According to r2SCAN, K diffusion by exchange with a vacancy in cubic RhAl (rhodium aluminide) in Pm-3m, No. 221 (substituting for Rh, as a complex with a vacant Rh site) has a QTAIM (Bader) net atomic charge of K at the saddle point of 0.43 e, a local magnetic moment on K in the transition state of 0 Bohr magnetons, a relaxation volume ΔV_rel at the transition state of 17.6 Å³, a closest K-Al contact in the saddle-point configuration of 2.67 Å and a closest K-Rh contact in the saddle-point configuration of 3.02 Å.